Calculated properties

Within r2SCAN+rVV10, MgIn3As3Te (C2/m) is found to have an E_hull (compound itself excluded from the hull) of 81 meV atom⁻¹ and an electronic DOS g(EF) of 0.16 per eV per atom.

SnSi9 (P2/c) was studied in r²SCAN, where its crystallographic density Dx equals 2.88 g cm⁻³, its E_hull (compound itself excluded from the hull) equals 58 meV atom⁻¹ and its E_coh equals 4.47 eV per atom.

CsK3Si2As4 (Cm) was studied in HSE, where its calculated band-gap energy equals 1.7 eV.

SrCa2GeS4 (P3m1) was studied in DD-r2SCANH with spin-orbit coupling, where its calculated band-gap energy equals 2.2 eV.

Within r²SCAN, MgIr2S4 (Fd-3m) is found to have a ΔEf of -0.8 eV per atom.

Within r2SCAN+rVV10, TaMo2Te5I (031) (Pmmn) (remark: perhaps lowered by a distortion) is found to have a γ_surf of 0.3 J/m2.

Within HSEsol, BaCN2 (R-3m) is found to have a total magnetic moment per atom of 0.0 μB/atom.

The (001) surface of Ca2ZnGe2O7 (P-421m) was studied in r²SCAN, where its γ_surf equals 1.0 J/m2.